Calculated properties

crystal	space group	observed	theory	formation energy [eV/atom]
monoclinic intermetallic Fe3Pd4	C2/m, no. 12	-	r2SCAN	-0.1
trigonal Ga23Ge2As23	P3m1, no. 156	-	r2SCAN	-0.4
monoclinic K2SbOF5	Cm, no. 8	-	r2SCAN+rVV10	-2.7
rhombohedral intermetallic Ba2Cu	R3m, no. 160	-	vdW-DF-cx	0.1
triclinic Fe4As5Te3	P1, no. 1	-	r2SCAN	-0.1
Mg15Zn4O19	R-3	-	HSE06	-2.5
monoclinic Pd5PtTe4 (palladium platinum telluride)	C2, no. 5	-	PBEsol	-0.4
CsTh2Sb3	P-3m1	-	r2SCAN+rVV10	-0.9
CsIr2B2	Fddd	-	r2SCAN+rVV10	0.0
BiNb2S4	Pmc21	-	r2SCAN+rVV10	-1.1
Y10Hf13N24	P-3m1	-	r2SCAN	-1.9
cubic MgTa2N4 (magnesium tantalum nitride)	Fd-3m, no. 227	-	r2SCAN	-1.3
AlTi4Ge2AsO16	Pmma	-	r2SCAN+rVV10	-2.7
Pd9B	P-31m	-	r2SCAN	-0.1
triclinic Hf12NiBe11HgCs2Te12	P1, no. 1	-	r2SCAN+rVV10	-0.7
orthorhombic La3Rh2O7 (lanthanum rhodium oxide)	Cmc21, no. 36	-	r2SCAN	-2.6
Na2FeO4	Cmcm	Na2FeO4 (phase not stated): formation enthalpy -251 kcal/mol	r2SCAN+U+rVV10	-1.3
orthorhombic LiAlTe2 (lithium aluminum telluride)	Pna21, no. 33	-	r2SCAN+rVV10	-0.8
rhombohedral TiNb2B6 (titanium niobium boride)	R-3m, no. 166	-	r2SCAN	-0.8
Co3Ir3Al2	P4/mmm	-	r2SCAN	-0.5
trigonal SrAl2C2 (strontium aluminum carbide)	P-3m1, no. 164	-	HSEsol	-0.2
rhombohedral Ti3TaN4 (titanium tantalum nitride)	R-3m, no. 166	-	r2SCAN	-1.7
Hg2Mo3I7Br	P-1	-	r2SCAN+rVV10	-0.4
monoclinic HfAs2O7	C2/c, no. 15	-	r2SCAN	-2.1
Be8Ge8BiP15	P1	-	r2SCANh	-0.3
tetragonal Al2CS	I-42d, no. 122	-	r2SCAN	-0.7
tetragonal intermetallic La2Pd2Bi	P4/mbm, no. 127	-	r2SCAN	-1.0
monoclinic Zn3Rh2SnO8 (zinc rhodium tin oxide)	C2/m, no. 12	-	r2SCAN	-1.4
rhombohedral BiInO3 (bismuth indium oxide)	R3c, no. 161	-	PBEsol	-1.4
orthorhombic NaLaTa2O7 (sodium lanthanum tantalum oxide)	Cmc21, no. 36	-	r2SCAN	-3.2
Sr5PbB2N4	I4/mmm	-	r2SCAN+rVV10	-1.1
hexagonal Pt3Ag2Au3B (platinum silver gold boride)	P-62m, no. 189	-	r2SCAN	0.0